Simulation summary

We ran PBEsol on HSE06 geometries on O substituting for N adjacent to B on the N site in hexagonal BN (at the measured lattice, charge 0, spin 1/2, about C1 symmetry, nucleus: N with 3 B at 1.44 to 1.45 Å, 3.25 Å from the atom with the most spin) and found that its ¹⁴N isotropic hyperfine coupling constant is 3.04 MHz, its ¹⁴N anisotropic hyperfine constant b (A∥ = a + 2b) is 0.84 MHz, its ¹⁴N NQCC is 0.14 MHz and its Voronoi spin population of the atom is 0.018 electrons.

When Mg substituting for Al adjacent to Mg substituting for Al in AlN (charge +1, spin 3/2, about C1 symmetry, nucleus: N with 3 Al at 1.90 to 1.93 Å and 1 Mg at 2.12 Å, 3.27 Å from the atom with the most spin) is calculated with PBEsol on HSE06 geometries (remark: not a gapped ground state in this method), the ¹⁴N isotropic hyperfine coupling constant is 2.53 MHz, the ¹⁴N anisotropic hyperfine constant b (A∥ = a + 2b) is 5.55 MHz, the ¹⁴N NQCC is 2.45 MHz and the Voronoi spin population of the atom is 0.381 electrons.

We ran HSE06 on O substituting for N adjacent to Fe substituting for Ga in GaN (charge +1, spin 5/2, about Cs symmetry, nucleus: N with 1 Fe at 1.94 Å and 3 Ga at 1.95 to 1.96 Å, 1.94 Å from the atom with the most spin, mean of 2 alike) and found that its ¹⁴N isotropic hyperfine coupling constant is 4.65 MHz, its ¹⁴N anisotropic hyperfine constant b (A∥ = a + 2b) is 1.04 MHz, its ¹⁴N NQCC is -0.64 MHz, its η_EFG is 0.16, its Voronoi spin population of the atom is 0.186 electrons and its atomic s spin population ρ_s (PAW sphere) is 0.009 electrons.

When an interstitial O atom adjacent to Mg substituting for Si in beta-Si₃N₄ (charge -1, spin 1/2, about Cs symmetry, nucleus: N with 2 Si at 1.64 to 1.65 Å and 1 Mg at 1.91 Å, 3.89 Å from the atom with the most spin) is calculated with r2SCAN on HSE06 geometries (remark: in a test radical the isotropic part was over 25% off the all-electron value), the ¹⁴N isotropic hyperfine coupling constant is 2.74 MHz and the ¹⁴N anisotropic hyperfine constant b (A∥ = a + 2b) is 0.95 MHz.